First-principles data

1. NaAcPb₂S₄ [I4/mmm]: PBEsol ΔEf -1.21 eV atom⁻¹
2. RbKI₂O₆ [Pm]: SevenNet-0 (machine-learned potential) volume per atom 19.2 Å³ per atom
3. BaSrAsI [R3m]: PET-OMat-S (machine-learned potential) lowest Γ-point phonon frequency excluding acoustic modes (imaginary reported as negative) 48.62 cm^-1
4. manganese disulphide [Pa3̄]: PBEsol volume per atom 13.4 Å³ per atom
5. IrCd2 [Fm-3m]: WC DOS near EF (about ±0.2 eV) 0.422 states/eV per atom, average vF 6.104 10⁵ m/s
6. Al₂NP [P3m1], at p = 1.5 GPa: PBEsol (remark: without LO-TO splitting) ω_max(Γ) 730 cm^-1
7. Hg₄CdSe₂Te₃ [Imm2]: HSE06 volume per atom 32.8 Å³ per atom
8. SbAs₃O₄F₄ [P1]: HSE06+D3(BJ) conduction-band effective mass 1.24 m_e
9. BeAl₂Te₃Se [P1], uniaxial strain ∥ [100]: +3%, transverse dimensions constant: PBEsol (remark: without LO-TO splitting) ω_max(Γ) 454 cm^-1
10. Cu₂GaAlSeS₃ [P1]: LDA mh* (harmonic average over directions) 0.417 m_e
11. Mg₃CdS₄ [P4̄m2]: LDA lowest Γ-point phonon frequency excluding acoustic modes (imaginary reported as negative) 57.43 cm^-1
12. SrSiO3 [P212121]: PBEsol ΔEf -3.05 eV atom⁻¹; vs expt.: SrSiO3 (C2/c): formation enthalpy -390.6 kcal/mol, or -3.388 eV/atom
13. Mg₃BiI₃ [Pm]: PET-OMat-S (machine-learned potential) ΔEf -0.75 eV atom⁻¹
14. Sb2SnSe5 [P1], -2.4% biaxial strain in the (001) plane, other dimensions held: HISS calculated band gap 2.29 eV
15. CuBr₃ [R3̄m], keeping the AgBr₃ lattice: HSE06 lowest Γ-point phonon frequency excluding acoustic modes (imaginary reported as negative) -97.18 cm^-1
16. MoVCu₂Ge₄ [P4mm]: r2SCAN ρph(300 K) along c 110.2 micro-ohm cm, λ 0.450, electronic mean free path at T = 300 K 3.754 nm
17. ZrMn₂O₆ [P3̄1m]: r2SCAN+rVV10 (remark: not the ground state; doubtful) conduction-band effective mass 1.16 m_e
18. TiNiCo5 [P4/mmm]: r2SCAN (remark: doubtful; without LO-TO splitting) ω_max(Γ) 299 cm^-1
19. NbGa [Cmcm], -1.5% (010) biaxial strain, out-of-plane dimension fixed: PBEsol+DMFT calculated band gap 0.00 eV
20. Pd₂CuAl₄ [P4/mmm]: r2SCAN bulk resistivity at room temperature 7.4 micro-ohm cm
21. V₂Ir₃In [P4/mmm]: MACE-MPA-0 (machine-learned potential) elastic stiffness c44 76.96 GPa, Voigt-Reuss-Hill Poisson ratio ν_VRH 0.320, polycrystalline longitudinal sound velocity 4.774 km s⁻¹, polycrystalline shear wave velocity 2.455 km s⁻¹, elastic Debye temperature θD 332.4 K
22. SrZrN₂ [R3̄m]: LDA (remark: doubtful: it includes the strain energy of another functional's geometry) ΔEf -1.73 eV atom⁻¹
23. barium silicofluoride [Fm3̄m]: N12 orientationally averaged electronic relative permittivity εr,∞ 1.744, n∞ (orientational average) 1.321, birefringence n∥ − n⊥ relative to the optic axis 0.000
24. Zr₄N [Pm3̄m]: TM DOS near EF (about ±0.2 eV) 0.877 states/eV per atom
25. Ag₃NbSe₄ [P4̄3m]: PET-MAD-S 1.6+D3(BJ) (machine-learned potential) (remark: without LO-TO splitting) ω_max(Γ) 281 cm^-1
26. Au3Cu [Pm-3m]: WC (remark: doubtful: the k-mesh, or the interpolation on it, may be too coarse) DOS near EF (about ±0.2 eV) 0.331 states/eV per atom, average vF 8.230 10⁵ m/s
27. L10 PdCu [P4/mmm]: TPSS DOS near EF (about ±0.2 eV) 0.931 states/eV per atom, average vF 3.115 10⁵ m/s
28. Rb₂LiIrBr₆ [P3̄m1], (112̄0)-plane biaxial strain: +1.2%: HSE06 volume per atom 32.3 Å³ per atom
29. In₂Al₂NSb₃ [P4̄m2]: PBEsol elastic stiffness c33 76.94 GPa, elastic stiffness c44 27.12 GPa, Voigt-Reuss-Hill Poisson ratio ν_VRH 0.343, empirical Vickers hardness estimate 3.178 GPa, polycrystalline longitudinal sound velocity 4.100 km s⁻¹, polycrystalline shear wave velocity 2.003 km s⁻¹
30. SrNbO₃ [R3̄c]: AM05 DOS near EF (about ±0.2 eV) 0.263 states/eV per atom
31. CrCdGaF₆ [P312]: PBEsol ΔEf -2.19 eV atom⁻¹
32. Hf₆NiGa₂ [P6̄2m]: HSE06 elastic stiffness c33 222.5 GPa, elastic stiffness c44 93.29 GPa, Voigt-Reuss-Hill Poisson ratio ν_VRH 0.243, polycrystalline longitudinal sound velocity 4.416 km s⁻¹, polycrystalline shear wave velocity 2.572 km s⁻¹, elastic Debye temperature θD 316.0 K